Calculated properties

* MgNiSi [I4/mmm], Al$_{Si}$ center, 1 out of 10: PBEsol density of states N(E) averaged over approximately E$_{F}$ ± 0.4 eV 0.509 states/eV per atom
* Au$_{5}$CuSn$_{6}$ [P$\bar{3}$1m], (11$\bar{2}$0) facet, 11.2 Å thick: HSE06 (remark: doubtful: it includes the strain energy of another functional's geometry) surface formation energy 0.7 J m⁻²
* CoNiInSb [Pmma], neutral B interstitial, 32-atom cell, from the pure elements: HSE06 (remark: doubtful: it includes the strain energy of another functional's geometry) defect formation enthalpy ΔH$_{f}$ 1.9 eV
* MgHgS$_{2}$ [Pmn2$_{1}$]: RS-DDH computed band gap 2.0 eV